First-principles data

Within r2SCAN on r2SCAN+rVV10 geometries, a C atom (in a molecule with no bond to the surface; bonded to H, 2 C and Hf; one of 5 alike) of intact adsorbed HfCp(NMe2)3 on non-crystalline SiO$_2$ carrying 4.1 Si-CH$_3$ terminations per nm² of surface (coverage 0.69 per nm²) (remark: one small patch, and a learned potential made the glass) is found to have a C Bader charge (ground state) of -0.16 e, a final-state Bader charge of C, including the core-hole charge of -1.28 e, a Bader electron gain ΔN of the adsorbate in response to core ionization (overestimates the transferred charge) of 0.04 and an initial-state ΔBE(C 1s) range across like atoms (max − min) of 0.07 eV.